formula & symmetry & method & remark & G0W0 hole effective mass along the heaviest direction [m₀] \\
\hline
RbTiTaO5 & Pnma & G0W0 from r2SCAN & or more & 50 \\